Simulation summary

| Crystal | System | Functional | Remark | lg(k/s⁻¹) per bond from Eyring theory at 80 °C and c(preassociated etchant) = 1 mol/L |
|---|---|---|---|---|
| aqueous cleavage of the Si-N bond of Si(OPO(OH)2)(OH)2-NHSiH3 (a cluster model of nitride in phosphoric acid) by HF with H3O⁺ | 3 more waters included explicitly, 1 mol dm⁻³ etchant with its components already associated, proceeds associatively | ωB97M-V/C-PCM//B3LYP-D4 | this method missed its lab check; the change with temperature is unreliable; ωB97M-V's Si-N barriers are far below those from measured etch rates | 10.3 |